[HSE06] cubic NaAg3TiSe4 (P-43m, cubic): calculated min. direct gap = 2.615 eV
[TM] trigonal Ba3SrTa2O9 (P-3m1, trigonal), +1.2% biaxial strain in the (10-10) plane: calculated min. direct gap = 3.531 eV
[GGA-PBEsol] Mg2Cd2HgTe5 (R3m), -3.6% biaxial strain in the (0001) plane, other dimensions held: calculated min. direct gap = 0.683 eV
[LC-ωPBE] SiSn (Imm2): calculated min. direct gap = 4.767 eV
[HSE06] rhombohedral MgSc2GeO6 (R-3, rhombohedral): calculated min. direct gap = 6.679 eV
[HSE06] SrAg6F8 (R-3): calculated min. direct gap = 2.546 eV
[LDA] tetragonal Rb2Mg2PBi (P4mm, tetragonal), on the lattice of K2Mg2PBi: calculated min. direct gap = 0.983 eV
[HISS] YAP (yttrium orthoaluminate): calculated min. direct gap = 8.297 eV
[HSE06] ScInGa2N4 (C2/m): calculated min. direct gap = 3.066 eV
[GW (G0W0@PBEsol)] tetragonal InBN2 (P-4m2, tetragonal), at 3 GPa: calculated min. direct gap = 1.628 eV
[HSE06+D3(BJ)] PNO2Cl6 (C2/m): calculated min. direct gap = 2.288 eV
[HSE06] cubic Ge2SiN4 (Fd-3m, cubic), +1% biaxial strain in the (111) plane: calculated min. direct gap = 2.901 eV